Computed values

Si(001)-(2×1) with all other surface sites capped by H, reaction Cl* + H* → HCl(g) (recombinative desorption; both atoms leave one Ge atom) with both atoms from the first of two neighbouring top atoms that aren't dimerised (GeH-Cl and GeH-H), in-plane supercell area 2.36 nm² by r²SCAN+rVV10 (remark: not checked against measurements) -> reaction energy ΔE_r to the isolated products 1.49 eV, reaction energy to the adsorbed products, before desorption 1.24 eV, energy needed to release the adsorbed product into the gas phase 0.25 eV
amorphous InGaO_x (In/Ga = 1/5), O atom (bonded to 1 In and 3 Ga at 1.88 to 2.13 Å), melt-quench model no. 1, without defects by DFT-r2SCAN (remark: such values missed their lab check; a learned potential made the glass) -> ¹⁷O quadrupolar coupling constant C_Q -1.39 MHz, asymmetry parameter of the nuclear quadrupole interaction 0.85